Calculated properties

At the r2SCAN level, As incorporated on the Se sublattice (As_Se) in InSbSe₂ (space group No. 166) (substituted fraction x = 1/14) shows an a of 4.204 angstrom, a cell length c of 21.07 angstrom, a mean distance between the dopant and its 6 nearest neighbours of 2.936 angstrom and an atomic volume change ΔΩ/Ω0 of -1.623 %. According to r2SCAN, Sb incorporated on the Ge sublattice (Sb_Ge) (site 2 of 2) in PtLa₈Ge₅ (space group No. 82) (substituted fraction x = 1/10) has an a of 9.291 angstrom, a cell length c of 9.576 angstrom, a mean distance between the dopant and its 8 nearest neighbours of 3.334 angstrom and an atomic volume change ΔΩ/Ω0 of 0.991 %.